Simulation summary

r2SCAN+rVV10 run on La₂O₃(0001) (hexagonal, hydroxylated, 10.0 OH/nm²), reaction MoO2Cl2 → MoO2Cl* + Cl*, slab cell with a surface area of 1.20 nm² (remark: an unconfirmed saddle; other bonds change too; the slab has a lower form; the surface has many forms, and lower ones may exist) finished: Bader charge on the reacting La atom in the transition state = 2.11 e, Bader charge on the reacting O atom in the transition state = -1.20 e, Bader charge on the reacting Mo atom in the transition state = 2.65 e, Bader charge on the reacting Cl atom in the transition state = -0.77 e